transfer of one H atom from adsorbed cyclo[CH2CH2CH2CH2CH2] to the surface, giving cyclo[CH2CH2CH2CH2CH]*, on the aluminum-terminated (100) facet of RuAl was studied in RPBE//rev-vdW-DF2 (remark: not checked against measurements), where its reaction energy (each species adsorbed separately) equals 0.17 eV. The reaction O-H* + SnCl4 → O-SnCl3* + HCl on amorphous Si2N2O slab bearing NH2 (1.7 nm⁻²), OH (3.4 nm⁻²) and NH (3.4 nm⁻²) (1.18 nm² surface unit cell) was studied in optB88-vdW//r2SCAN+rVV10 (remark: not checked against measurements; its edge-sharing tetrahedra may be unusually reactive; one patch of a glass that a learned potential made; the slab has a lower form), where its reaction energy (from the separated reactants to the adsorbed products) equals -0.48 eV, its reaction energy (from the separated reactants to the separated products) equals -0.22 eV and its desorption energy of the gaseous product equals 0.26 eV. the reaction CH3CH2CH2CH3* → CH3CH2CH2CH2* + H* on Si-terminated tetragonal WSi2(112) was studied in rev-vdW-DF2 (remark: not checked against measurements), where its reaction energy (each species adsorbed separately) equals -0.87 eV. the reaction TaCp(CO)4* → Ta(cyclo[CCHCHCHCH])(CO)4* + H* on Si-terminated TaSi2(10-12) was studied in RPBE//rev-vdW-DF2 (remark: this method puts whole depositions too far uphill; the surface itself rearranges), where its reaction energy (each species adsorbed separately) equals -0.23 eV. the reaction CHC* → CH* + C* on Rh(111) was studied in RPBE//rev-vdW-DF2 (remark: not checked against measurements), where its reaction energy (each species adsorbed separately) equals -0.42 eV. The reaction O-H* + SiMe2(NMe2)2 → O-SiMe2(NMe2)* + HNMe2 (SiMe2(NMe2)2 = bis(dimethylamino)dimethylsilane) on model ruthenium native oxide, disordered RuO2 on Ru(0001), OH density 3.8 per nm² (1.57 nm² surface unit cell) was studied in r2SCAN+rVV10 (remark: not checked against measurements; one patch of a glass that a learned potential made), where its reaction energy (from the separated reactants to the separated products) equals -1.30 eV. Within r2SCAN+rVV10, the reaction Hf(NEtMe)4 → Hf(NEtMe)3* + NEtMe* (Hf(NEtMe)4 = tetrakis(ethylmethylamido)hafnium) at a full inhibitor layer of 3-hexyne (bound by hexyne → C6H9* + ½ H2; 2.7 per nm²) on bare copper(111) (1.48 nm² surface unit cell) (remark: not checked against measurements) is found to have a reaction energy (from the separated reactants to the adsorbed products) of 1.09 eV. Within r2SCAN+rVV10, the reaction O-[C3H9Si]* + Hf(NMe2)4 → O-Hf(NMe2)3* + [C3H9Si]NMe2 (Hf(NMe2)4 = tetrakis(dimethylamido)hafnium) at a full inhibitor layer of chlorotrimethylsilane (bound by SiMe3Cl + H* → SiC3H9* + HCl; 2.5 per nm²) on amorphous HfO2 surface bearing 6.7 OH groups per nm² (1.19 nm² surface unit cell) (remark: not checked against measurements; one patch of a glass that a learned potential made; other bonds change too) is found to have a reaction energy (from the separated reactants to the adsorbed products) of -0.34 eV and a reaction energy (from the separated reactants to the separated products) of -0.14 eV. Within r2SCAN+rVV10//rev-vdW-DF2, scission of surface-bound SiClN(CH3)2 into surface-bound N(CH3)2 and SiCl on the Ni/Si termination of NiSi(111) (remark: not checked against measurements; the surface itself rearranges) is found to have a reaction energy (each species adsorbed separately) of -0.30 eV. The reaction O-H* + HfCl4 → O-HfCl3* + HCl at a full inhibitor layer of 2,2,6,6-tetramethyl-3,5-heptanedione (enol) (bound by Hthd + OH* → C11H19O2* + H2O; 1.4 per nm²) on amorphous SiO2 surface bearing 4.1 OH groups per nm² (1.45 nm² surface unit cell) was studied in HSE06-D3(BJ)//r2SCAN+rVV10 (remark: not checked against measurements; one patch of a glass that a learned potential made; the reference layer relaxed to a lower form; the slab has a lower form), where its reaction energy (from the separated reactants to the adsorbed products) equals -0.60 eV and its reaction energy (from the separated reactants to the separated products) equals -0.78 eV. Within rev-vdW-DF2, the reaction Mo((CH3)3CN)2(N(CH3)2)2(NH)* → Mo((CH3)3CN)2(N(CH3)2)2* + NH* on Mo/N-terminated β-Mo2N(001) (remark: this method puts whole depositions too far uphill) is found to have a reaction energy (each species adsorbed separately) of -1.46 eV. Within RPBE//rev-vdW-DF2, the reaction Pt(CH2CHCH2)* → Pt(CH2CHCH)* + H* on Pt(111) (remark: this method puts whole depositions too far uphill) is found to have a reaction energy (each species adsorbed separately) of 0.58 eV. Within r2SCAN on r2SCAN+rVV10 geometries, the reaction Si-OH + HCl → Si-Cl + H2O of one molecule with one Si-OH bond in amorphous SiO2 with one OH group per six Si atoms (Si36O75H6 model) (reaction at Si in 4-fold O coordination, cleaving a representative 1.62 Å bond to O that links 1 H and 1 Si at an angle of 114°) (remark: the same calculation in r2SCAN+rVV10 missed its lab check on reaction energies; the glass is a bond-switching model) is found to have a reaction energy (from the free gas and the empty glass, with the by-product removed to the gas, negative if favourable) of 0.41 eV. the dissociation of adsorbed CH3C(NH)NH2 into adsorbed CH3C(N)NH2 and H on Co(0001) was studied in RPBE//rev-vdW-DF2 (remark: not checked against measurements), where its reaction energy (each species adsorbed separately) equals -0.80 eV. Within RPBE//rev-vdW-DF2, the reaction Mo((CH3)3CN)2Cl2* + Si* → Mo((CH3)3CN)2Cl* + SiCl* on Mo(110) (remark: this method puts whole depositions too far uphill) is found to have a reaction energy (each species adsorbed separately) of 0.38 eV. The reaction SiH2CH3* → SiH* + CH4(g) (elimination from an adsorbed fragment; the group's CH3 leaves with one of its own H atoms) at the two atoms of one dimer (Si-SiH2CH3 and Si-H) on hydrogen-passivated (2×1) reconstruction of the silicon (001) surface, outside the reaction site (surface cell area 2.36 nm²) was studied in ωB97M-V//r2SCAN+rVV10 with a CCSD(T) cluster correction (remark: not checked against measurements), where its reaction energy (to the separated products) equals 1.88 eV, its reaction energy (to the adsorbed products, before desorption) equals 1.74 eV and its desorption energy of the gaseous product equals 0.14 eV. the reaction SiF3I* → SiF2I* + F* on Si-terminated tetragonal MoSi2(112) was studied in rev-vdW-DF2 (remark: not checked against measurements), where its reaction energy (each species adsorbed separately) equals -1.10 eV. Within rev-vdW-DF2, the reaction CH3CO* + O* → CH2CO* + OH* on W(110) (remark: not checked against measurements) is found to have a reaction energy (each species adsorbed separately) of 1.06 eV. The reaction HfCpCl3 → Hf(C5H5)Cl2* + Cl* (HfCpCl3 = trichloro(cyclopentadienyl)hafnium) on TiN(100) (clean surface) (1.16 nm² surface unit cell) was studied in optB88-vdW//r2SCAN+rVV10 (remark: not checked against measurements), where its reaction energy (from the separated reactants to the adsorbed products) equals -2.27 eV. the bond scission of adsorbed Al(C2H5)I that gives AlI* and C2H5* on the Al-terminated (110) surface of Al3Ti was studied in r2SCAN+rVV10//rev-vdW-DF2 (remark: this method puts whole depositions too far uphill), where its reaction energy (each species adsorbed separately) equals 0.52 eV. Within r2SCAN+rVV10//rev-vdW-DF2, the reaction RhCp(CO)* → Rh(Cp)* + CO* on Al/Rh-terminated RhAl(110) (remark: this method puts whole depositions too far uphill) is found to have a reaction energy (each species adsorbed separately) of -0.06 eV. Within rev-vdW-DF2, the dissociation of adsorbed SiF(CH3)3 into adsorbed Si(CH3)3 and F on Ir(111) (remark: not checked against measurements) is found to have a reaction energy (each species adsorbed separately) of 0.64 eV. Within RPBE//rev-vdW-DF2, CH3CHCH2(a) → CH3CHCH(a) + H(a) on CoSi(100)-Co/Si (remark: not checked against measurements) is found to have a reaction energy (each species adsorbed separately) of 0.15 eV. Within RPBE//rev-vdW-DF2, CH2CHCH2(a) → CH2CCH2(a) + H(a) on the Si-terminated (111) face of NiSi2 (remark: not checked against measurements) is found to have a reaction energy (each species adsorbed separately) of 0.29 eV.